Within DD-PBE0 on HSE06 geometries, tantalum at an interstitial site (Ta(i)) in diamond cubic Si (charge +2, spin 3/2, about Td symmetry, nucleus: Ta with 10 Si at 2.49 to 2.79 Å, part of the defect and with the most spin) (remark: transition-metal guests' couplings missed their lab check; sensitive to the k-mesh; the orbital term is left out, and may be large; the isotropic part lacks core polarization) is found to have a tantalum-181 axial hyperfine constant (A∥ − a)/2 of 0.00 MHz. Within DD-PBE0 on HSE06 geometries, tantalum at an interstitial site (Ta(i)) in monoclinic HfO2 (P2_1/c) (charge -2, spin 1/2, about C1 symmetry, nucleus: Ta with 5 O at 2.12 to 2.22 Å and 3 Hf at 2.56 to 2.84 Å, part of the defect and with the most spin) (remark: transition-metal guests' couplings missed their lab check; this charge is never the stable one; the orbital term is left out, and may be large; the isotropic part lacks core polarization) is found to have a tantalum-181 axial hyperfine constant (A∥ − a)/2 of 41.2 MHz. Within r2SCAN on HSE06 geometries, tantalum at an interstitial site (Ta(i)) in β-Si3N4 (charge 0, spin 1/2, about S6 symmetry, nucleus: Ta with 6 N at 2.44 Å and 6 Si at 2.76 Å, part of the defect and with the most spin) (remark: transition-metal guests' couplings missed their lab check; the orbital term is left out, and may be large; the isotropic part lacks core polarization; in a test radical the isotropic part was over 25% off the all-electron value) is found to have a tantalum-181 axial hyperfine constant (A∥ − a)/2 of -15.8 MHz.